DFT results

| Formula | Space group | Case | Method | Calculated band gap [eV] |
|---|---|---|---|---|
| Al2GaInN4 | P-42m | +0.8% isotropic strain within the (110) plane | DFT-HSE06 | 3.0 |
| InGa3Te2S2 | P3m1 | - | r2SCAN+D3(BJ) | 0.3 |
| AlFe8Ga2Zn | P-1 | - | PBEsol+DMFT | 0.0 |
| BaMgPd2Al2 | P-3m1 | - | HISS+SOC | 0.0 |